Simulation summary

crystal & symmetry & theory & result \\
\hline
C$_{15}$H$_{14}$ClN$_{5}$O$_{4}$ & C2/c & r²SCAN+rVV10 & volume 9 Å³ per atom \\
Tl$_{2}$PbSn & P4mm & r²SCAN+rVV10 & states at Fermi level with spin-orbit coupling 0.46 per eV per atom \\
TaNb$_{6}$Pt & Pm$\bar{3}$ & DFT-r2SCAN & elastic constant (C11) 316 GPa; elastic constant (C12) 140 GPa; elastic constant (C44) 64.9 GPa \\
La$_{3}$SnC & P$\bar{1}$ & DFT-r2SCAN & nearest neighbours (C–C) 1.40 Å; nearest neighbours (La–C) 2.33 Å; nearest neighbours (La–Sn) 3.43 Å \\
BiInTaO$_{6}$ & P4$_{2}$nm & DFT-r2SCAN & resistivity times mean free path along worst axis 290 ×10⁻¹⁶ Ω m² \\
Cs2S2O8 & P21/c & DFT-r2SCAN & quadrupole coupling size (S) 13.0 MHz; highest NQR line (S) 6.49 MHz \\
Ta$_{3}$VGe$_{2}$C$_{2}$ & P3m1 & DFT-r2SCAN & field gradient Vzz (V) -0.73 ×10²¹ V/m²; field gradient's asymmetry (V) 0.00; quadrupole coupling size (V) 0.919 MHz; highest NQR line (V) 0.197 MHz \\
C$_{12}$H$_{26}$Cl$_{2}$N$_{2}$O$_{2}$ & P$\bar{1}$ & r²SCAN+rVV10 & shear modulus 7.3 GPa; Young's modulus 18.9 GPa; Poisson ratio 0.30; density 1.41 g/cm³; hydrostatic bulk modulus 13.9 GPa; universal anisotropy index 1.8 \\